According to DFT (r2SCAN), yttrium scandium gallium oxide (Y2ScGaO) in P4/mmm, tetragonal has a B0 of 96 GPa.